Simulation summary

According to r2SCAN, a MnIr5Al4(001) slab in P4/mmm (terminated by Ir over Al) has a vacuum work function of 4.71 eV.

According to r2SCAN, a Ti6O2N(10-11) slab in P-31m (terminated by Ti over Ti) has a vacuum work function of 3.37 eV.

At the r2SCAN level, the (100) surface of Co8Pd in I4/mmm (ending in Co over 2 Co) shows a vacuum work function of 4.40 eV.

At the r2SCAN level, a CoIn3(111) slab in P42/mnm (terminated by In over 2 In) shows a vacuum work function of 4.30 eV.

According to r2SCAN, a CuInTiS4(011) slab in Imma (terminated by Cu over 4 S) has a vacuum work function of 6.34 eV.

At the r2SCAN level, a SrCaCuGeSi2(010) slab in Fmmm (terminated by Sr0.5Ca (out of SrCa) over CuGeSi2) shows a vacuum work function of 2.89 eV.

According to r2SCAN, a LuNiSn4(001) slab in Cmmm (terminated by Lu2Sn3 over Ni2Sn5) has a vacuum work function of 3.85 eV.

At the r2SCAN level, a Mg2Au3Zn(001) slab in P4/mmm (terminated by Zn over Au) shows a vacuum work function of 3.77 eV.

At the r2SCAN level, the (110) surface of TaGa2 in Cmcm (ending in Ga over Ga and Ta) shows a vacuum work function of 4.46 eV.

According to r2SCAN, the (001) surface of Ag2NiO2 in C2/m (ending in Ag over O) has a vacuum work function of 5.12 eV.

According to r2SCAN, a μ-Ta6Fe7(10-11) slab (terminated by Ta over Fe) has a vacuum work function of 4.31 eV.

At the r2SCAN level, a PdAuSe4(001) slab in P2/m (terminated by Se over Au) shows a vacuum work function of 6.00 eV.

At the r2SCAN level, a Zr8O3N(001) slab in C2/m (terminated by 2 Zr over 2 Zr and ON) shows a vacuum work function of 3.36 eV.

At the r2SCAN+rVV10 level, an ordered GeTe0.5Se0.5(100) slab in Pm (terminated by a half-occupied layer of Ge over Te) shows a vacuum work function of 4.32 eV.

According to r2SCAN, a LaTiGe3(10-10) slab in P63/mmc (terminated by Ge over La) has a vacuum work function of 4.09 eV.

At the r2SCAN level, a HoAgPb(0001) slab in P63mc (terminated by a half-occupied layer of Ho over Pb) shows a vacuum work function of 2.97 eV.